Calculated properties

Q: What does r²SCAN+rVV10 give for H2O on the clean Ta-terminated (0001) surface of θ-TaN (molecular adsorbate, areal density 1.12 nm⁻²) (remark: the surface is metastable, as it has a lower form; at best metastable, as a reacted form is lower in r2SCAN+rVV10)?
A: The shortest interfacial O-Ta bond, adsorbate O to substrate Ta is 2.24 angstrom and the largest Δd(O-H) on adsorption is 0.011 angstrom.